We ran r2SCAN+U+rVV10 on V2O2(OH)3 (Cm) and found that its calculated E<sub>g</sub>^dir is 1.40 eV.